[DFT (LDA)] L10 AlTi: softest optical mode frequency at q = 0 (negative if unstable) = 274.2 1/cm
[DFT-r2SCAN] hexagonal diamond Si (P63/mmc), -0.75% biaxial strain in the (0001) plane: softest optical mode frequency at q = 0 (negative if unstable) = 109.7 1/cm, average lattice thermal conductivity at room temperature = 128.9 W/mK, in-plane (⊥ c) lattice thermal conductivity at room temperature = 134.1 W/mK, c-axis phonon thermal conductivity κ_ph at room temperature = 118.4 W/mK, average lattice thermal conductivity of the isotopically pure crystal at room temperature = 136.3 W/mK; vs experiment: unstrained Si (Fd-3m): thermal conductivity = 150 W/(m K) (bulk); unstrained Si (diamond, Fd-3m): thermal conductivity = 1.5 W/(cm K)
[DFT-PBEsol] CsKBrI (R3m), +2% uniaxial strain along [0001], other dimensions held: softest optical mode frequency at q = 0 (negative if unstable) = 50.36 1/cm, mean clamped-ion dielectric constant = 2.784, direction-averaged n(0) = 1.668, double refraction (n_e − n_o) = 0.009
[DFT-HSE06] hcp Ag (P6_3/mmc), biaxial ε_∥ = +1%, (11-20) plane: softest optical mode frequency at q = 0 (negative if unstable) = 64.21 1/cm